Formula, Symmetry, Case, Method, Remark, Result
Mg + Pt system (two neutral atoms in free space), -, "lowest electronic state found, classical scattering, repulsive part of the potential, vs. center-of-mass energy", scalar-relativistic CCSD(T), "not checked against measurements; less sure, as one determinant describes the pair poorly", momentum-transfer cross section (at 100 eV) 3.85 Å²; momentum-transfer cross section (at 300 eV) 2.35 Å²
gaseous GeCl3(NH2), -, name: aminotrichlorogermane, ωB97X-D3(BJ), -, Hirshfeld charge on the Ge atom 0.46 e; least positive Hirshfeld charge on one Cl atom -0.15 e; most positive Hirshfeld charge on one Cl atom -0.12 e; Hirshfeld charge on the amido ligand -0.06 e
C at the Σ9 (221)[1-10] symmetric tilt grain boundary in fcc Rh, -, "interstitial, 1.15 solute atoms/nm²", PBEsol + Landauer transport, the same calculation in r2SCAN missed its lab check on pure metals' clean boundaries; may not be converged, specific resistance added to the clean boundary's 0.029 fΩ m²; specific resistance 0.436 fΩ m²; mean electron reflection probability 49.5 %; Landauer conductance per area 1.134 ×10¹⁵ S/m²
"CF3COOH/α-cristobalite SiO2(101), surface groups: 2.4 OSiMe3 nm⁻² + 2.4 OH nm⁻²", -, molecularly adsorbed at 0.61 per nm², rev-vdW-DF2//r2SCAN+rVV10, "not checked against measurements; distant slab atoms move, so it may depend on the cell's size; one of several forms of this termination; at best metastable, as a reacted form is lower in r2SCAN+rVV10", adsorption energy (negative if bound) -0.79 eV
rutile TiO2 with 2 Al for Ti and 1 O vacancy in 8 formula units, -, "lowest arrangement found, (101) film strained 50% of the way to the lattice of MoO2, space group P1", DD-PBE0 on r2SCAN+rVV10 geometries, not checked against measurements, calculated band gap 3.82 eV
Al5W, P6_322, "Al-site vacancy, multiplicity-2 site with local symmetry 3.2, lowest of such forms found", DFT-r2SCAN, -, relaxation volume (216-site supercell) -3.1 Å³
amorphous InGaZnO4 with a low mass density of 5.53 g cm⁻³, -, "Ga atom (bonded to 4 O; 3.93 Å from the defect) at interstitial H (charge -1; as H on metal; nearest metals Zn at 1.7 Å, Zn at 1.7 Å, Ga at 3.3 Å, Zn at 3.5 Å and In at 3.7 Å)", HSE06 on r2SCAN geometries, such values missed their lab check; a learned potential made the glass; usually not the lowest form at this charge, quadrupole coupling C_Q of ⁷¹Ga 20.2 MHz
"indium gallium oxide (amorphous, 1 In per 1 Ga)", -, "O atom (bonded to 2 In and 2 Ga; 3.86 Å from the defect) at interstitial H (charge +1; as a hydroxyl; nearest metals In at 2.6 Å, In at 2.7 Å, In at 2.7 Å, In at 3.0 Å and Ga at 3.0 Å)", HSE06 on r2SCAN geometries, such values missed their lab check; a learned potential made the glass; includes a lasting rearrangement of the glass, quadrupole coupling C_Q of ¹⁷O -2.16 MHz